Computed values

W2B(101) [I4/mcm]/Mo2B(101) [I4/mcm] interface, fit 2 by r2SCAN+rVV10 => work of separation 7.46 J/m², shortest distance across 2.39 Å, contact potential 0.341 eV
BaMoO3(100) [Pm-3m]/ZrB2(0001) [P6/mmm] interface, fit 3 by r2SCAN+rVV10 => work of separation 3.63 J/m², shortest distance across 2.23 Å, contact potential -1.54 eV
Ca2ZnN2(001) [I4/mmm]/ZnTe(110) [F-43m] interface by r2SCAN+rVV10 => work of separation 0.590 J/m², shortest distance across 1.94 Å, interface dipole -1.92 eV
HoRh(111) [Pm-3m]/BN(0001) [P6_3/mmc] interface by r2SCAN+rVV10 (remark: this method failed a lab check: work of separation) => work of separation 0.631 J/m²
MgBr2(0001) [P-3m1]/InGaSb2(100) [P-4m2] [zincblende (110)] interface by r2SCAN+rVV10 => work of separation 0.154 J/m², shortest distance across 3.65 Å, interface dipole -0.128 eV
TiAl(101) [P4/mmm]/CuAu3(111) [Pm-3m] interface by r2SCAN+rVV10 => work of separation 3.50 J/m², shortest distance across 2.68 Å, contact potential -0.748 eV
NaBr(110) [Fm-3m]/Sc2Te3(001) [Fddd] interface, fit 2 by r2SCAN+rVV10 => work of separation 0.321 J/m², shortest distance across 2.65 Å, interface dipole -1.04 eV
AlSb(110) [F-43m]/ScAuSn(110) [F-43m] interface by r2SCAN+rVV10 => work of separation 1.94 J/m², shortest distance across 2.71 Å, interface dipole -0.113 eV
P43212 SiO2(001) on P42/mnm SnO2(110) by r2SCAN+rVV10 => work of separation 1.72 J/m², shortest distance across 1.63 Å, interface dipole 1.67 eV
AcH2(110) [Fm-3m]/KZnF3(110) [Pm-3m] interface by r2SCAN+rVV10 (remark: this method failed a lab check: work of separation) => work of separation 0.908 J/m²
CdS(110) [F-43m]/SiSe2(010) [Ibam] interface by r2SCAN+rVV10 => work of separation 0.174 J/m², shortest distance across 3.29 Å, interface dipole 0.390 eV
YCrO3(001) [Pnma]/LaCrO3(001) [Pnma] interface, fit 2 by r2SCAN+rVV10 => work of separation 3.80 J/m², shortest distance across 1.96 Å, interface dipole 0.00309 eV
Fm-3m Al(111) on Pnma BaI2(001) by r2SCAN+rVV10 (remark: this method failed a lab check: work of separation) => work of separation 0.349 J/m²
Li2S(111) [Fm-3m]/SnSe(100) [Pnma] interface by r2SCAN+rVV10 => work of separation 0.333 J/m², shortest distance across 2.87 Å, interface dipole -0.481 eV
CaO(100) [Fm-3m]/HfZrO4(101) [P-1] [baddeleyite (-101)] interface by r2SCAN+rVV10 => work of separation 1.56 J/m², shortest distance across 2.07 Å, interface dipole -2.02 eV
Si(100) [Fd-3m]/GeSe(100) [Pnma] interface, fit 3 by r2SCAN+rVV10 => work of separation 0.943 J/m², shortest distance across 2.38 Å, interface dipole 0.424 eV